palladium platinum sulfide (PdPtS₂) [Pmna, orthorhombic] / derived from the RPA on formation and cohesion (on PBEsol's orbitals) / RPA formation energy per S atom -0.82 eV
Cr2F9 [P1] / r2SCANh / calculated electronic band gap 0.6 eV